{"formula": "cobalt orthovanadate", "sg": "#166", "xc": "r2SCAN+rVV10", "density [g/cm^3]": 4.86, "measured": "Co3V2O8 (Cmce): density = 4500 kg/m³, or 4.5 g/cm³"}
{"formula": "indium antimonate", "sg": "#65", "xc": "r²SCAN", "density [g/cm^3]": 6.76, "signed distance to the hull of all other phases (positive above) [meV atom⁻¹]": 24, "atomisation energy per atom [eV atom⁻¹]": 4.42, "measured": "InSbO4 (monoclinic): density = 6.89 g/cm³"}
{"formula": "Cu₂ZnTe₃", "sg": "#44", "xc": "r2SCAN+rVV10", "density [g/cm^3]": 6.22, "atomisation energy per atom [eV atom⁻¹]": 3.08, "DOS(EF) [per eV per atom]": 0.618}
{"formula": "Li₂MnNi₄In₃", "sg": "#160", "xc": "r²SCAN", "density [g/cm^3]": 7.56, "signed distance to the hull of all other phases (positive above) [meV atom⁻¹]": 66, "atomisation energy per atom [eV atom⁻¹]": 3.43, "DOS(EF) [per eV per atom]": 0.34}
{"formula": "As₂P₂Te", "sg": "#4", "xc": "r²SCAN", "density [g/cm^3]": 4.04, "atomisation energy per atom [eV atom⁻¹]": 2.92}
{"formula": "Pt₅Si₂", "sg": "#87", "xc": "r²SCAN", "density [g/cm^3]": 15.54, "signed distance to the hull of all other phases (positive above) [meV atom⁻¹]": -12, "atomisation energy per atom [eV atom⁻¹]": 6.08, "DOS(EF) [per eV per atom]": 0.28}
{"formula": "LuMnRhPd", "sg": "F-43m", "xc": "r²SCAN", "density [g/cm^3]": 10.83, "signed distance to the hull of all other phases (positive above) [meV atom⁻¹]": 63, "atomisation energy per atom [eV atom⁻¹]": 4.99, "DOS(EF) [per eV per atom]": 0.43}
{"formula": "BaGa₂Ge₂O₈", "sg": "#15", "xc": "r2SCAN+rVV10", "density [g/cm^3]": 4.51, "signed distance to the hull of all other phases (positive above) [meV atom⁻¹]": 28, "atomisation energy per atom [eV atom⁻¹]": 5.24}
{"formula": "TlMnIO₆", "sg": "#149", "xc": "r²SCAN", "density [g/cm^3]": 5.78, "signed distance to the hull of all other phases (positive above) [meV atom⁻¹]": 24, "atomisation energy per atom [eV atom⁻¹]": 3.60}
{"formula": "YAu", "sg": "#63", "xc": "r²SCAN", "density [g/cm^3]": 9.98, "signed distance to the hull of all other phases (positive above) [meV atom⁻¹]": -92, "atomisation energy per atom [eV atom⁻¹]": 4.73, "DOS(EF) [per eV per atom]": 0.71}
{"formula": "magnesium sulfate", "sg": "#148", "xc": "r2SCAN+rVV10", "density [g/cm^3]": 2.93, "signed distance to the hull of all other phases (positive above) [meV atom⁻¹]": 173, "atomisation energy per atom [eV atom⁻¹]": 4.72, "measured": "MgSO4 (orthorhombic): density = 2.93 g/cm³; MgSO4 (phase not stated): cohesive energy = 4.668 eV per atom (from formation enthalpy)"}
{"formula": "URuIr2", "sg": "P4/mmm", "xc": "r²SCAN", "density [g/cm^3]": 18.73, "atomisation energy per atom [eV atom⁻¹]": 7.13, "DOS(EF) [per eV per atom]": 0.546}
{"formula": "Li₅Pd₆In₅", "sg": "#2", "xc": "r2SCAN+rVV10", "density [g/cm^3]": 8.00, "atomisation energy per atom [eV atom⁻¹]": 3.52, "DOS(EF) [per eV per atom]": 0.307}
{"formula": "Ti₅Ga₄", "sg": "#193", "xc": "r²SCAN", "density [g/cm^3]": 5.98, "signed distance to the hull of all other phases (positive above) [meV atom⁻¹]": 18, "atomisation energy per atom [eV atom⁻¹]": 4.36, "DOS(EF) [per eV per atom]": 0.84}
{"formula": "RbYbSe2", "sg": "R-3m", "xc": "r2SCAN+rVV10", "density [g/cm^3]": 5.83, "signed distance to the hull of all other phases (positive above) [meV atom⁻¹]": -20, "atomisation energy per atom [eV atom⁻¹]": 3.93, "DOS(EF) [per eV per atom]": 0.77}
{"formula": "CrRh₂O₆", "sg": "#136", "xc": "r²SCAN", "density [g/cm^3]": 6.48, "signed distance to the hull of all other phases (positive above) [meV atom⁻¹]": -1, "atomisation energy per atom [eV atom⁻¹]": 4.86, "DOS(EF) [per eV per atom]": 0.23}